{"compound": "monoclinic CoGe", "space_group": "C2/m", "method": "r²SCAN", "ρλ along the worst axis [×10⁻¹⁶ Ω m²]": 33.9}
{"compound": "Y2Mn3RuGe4", "space_group": "P-4m2", "method": "r²SCAN", "E_form [eV/atom]": -0.64}
{"compound": "LaBaSi₄N₇", "space_group": "P6₃mc", "method": "r²SCAN", "average net Bader charge per Ba atom [e]": 1.49, "average net Bader charge per La atom [e]": 2.05, "average net Bader charge per Si atom [e]": 3.11, "average net Bader charge per N atom [e]": -2.29}
{"compound": "MnCo₅S₈", "space_group": "F4̄3m", "method": "r²SCAN", "average net Bader charge per Co atom [e]": 0.82, "average net Bader charge per Mn atom [e]": 1.19, "average net Bader charge per S atom [e]": -0.66}